Computed values

[rev-vdW-DF2] CHC(O)CC(CH)O adsorbed on Ir(100): d(C_ads–Ir_surf), shortest = 2.07 Å, carbon–hydrogen bond length in the adsorbate = 1.10 Å, maximum C–C bond distance in the adsorbate = 1.52 Å, carbon–oxygen bond length in the adsorbate = 1.22 Å